Simulation summary

Ga5P3Se2S (Pmm2) | DFT (r2SCAN) | rms displacement along one axis at 298 K (Ga): 0.092 Å | rms displacement along one axis at 298 K (P): 0.084 Å | rms displacement along one axis at 298 K (Se): 0.094 Å | rms displacement along one axis at 298 K (S): 0.111 Å
V2MoSiO6 (P1, triclinic) | r2SCAN+U | rms displacement along one axis at 298 K (V): 0.058 Å | rms displacement along one axis at 298 K (Mo): 0.053 Å | rms displacement along one axis at 298 K (Si): 0.055 Å | rms displacement along one axis at 298 K (O): 0.065 Å
In(NO3)3 (indium nitrate) (Cc, monoclinic) | DFT (r2SCAN) | rms displacement along one axis at 298 K (In): 0.125 Å | rms displacement along one axis at 298 K (N): 0.152 Å | rms displacement along one axis at 298 K (O): 0.178 Å
Cs3VO(CO3)(O2)2 (Cm, monoclinic) | DFT (r2SCAN) | rms displacement along one axis at 298 K (Cs): 0.162 Å | rms displacement along one axis at 298 K (V): 0.127 Å | rms displacement along one axis at 298 K (C): 0.134 Å | rms displacement along one axis at 298 K (O): 0.157 Å
RuIrF6 (P312) | DFT (r2SCAN) | rms displacement along one axis at 298 K (Ru): 0.066 Å | rms displacement along one axis at 298 K (Ir): 0.064 Å | rms displacement along one axis at 298 K (F): 0.099 Å
TbCrO4 (terbium chromate(V)) (I4_122, tetragonal) | r2SCAN+U | rms displacement along one axis at 298 K (Tb): 0.068 Å | rms displacement along one axis at 298 K (Cr): 0.066 Å | rms displacement along one axis at 298 K (O): 0.095 Å
Ag2SnTe2Se (Cmc2_1, orthorhombic) | r2SCAN+rVV10 | rms displacement along one axis at 298 K (Ag): 0.210 Å | rms displacement along one axis at 298 K (Sn): 0.130 Å | rms displacement along one axis at 298 K (Te): 0.163 Å | rms displacement along one axis at 298 K (Se): 0.143 Å
POF (P2_1, monoclinic) | r2SCAN+rVV10 | rms displacement along one axis at 298 K (P): 0.158 Å | rms displacement along one axis at 298 K (O): 0.168 Å | rms displacement along one axis at 298 K (F): 0.203 Å
Mn2CrSe3S (Cm, monoclinic) | DFT (r2SCAN) | rms displacement along one axis at 298 K (Mn): 0.105 Å | rms displacement along one axis at 298 K (Cr): 0.088 Å | rms displacement along one axis at 298 K (Se): 0.093 Å | rms displacement along one axis at 298 K (S): 0.098 Å
ZnInGaTe2Se2 (C2) | r2SCAN+rVV10 | rms displacement along one axis at 298 K (Zn): 0.124 Å | rms displacement along one axis at 298 K (In): 0.115 Å | rms displacement along one axis at 298 K (Ga): 0.115 Å | rms displacement along one axis at 298 K (Te): 0.110 Å | rms displacement along one axis at 298 K (Se): 0.113 Å
GdScBr6 (C2, monoclinic) | r2SCAN+rVV10 | rms displacement along one axis at 298 K (Gd): 0.148 Å | rms displacement along one axis at 298 K (Sc): 0.138 Å | rms displacement along one axis at 298 K (Br): 0.164 Å
Ag2CdGeTe3Se (Cm, monoclinic) | r2SCAN+rVV10 | rms displacement along one axis at 298 K (Ag): 0.207 Å | rms displacement along one axis at 298 K (Cd): 0.165 Å | rms displacement along one axis at 298 K (Ge): 0.119 Å | rms displacement along one axis at 298 K (Te): 0.149 Å | rms displacement along one axis at 298 K (Se): 0.140 Å